KScSe2 (11-20) surface in No. 164, 13.7 Å film
functional: LAK
electron affinity χ: 2.75 eV

Cs5AuBr4 (110) surface in No. 139, 14.4 Å film
functional: AM05
electron affinity χ: 1.23 eV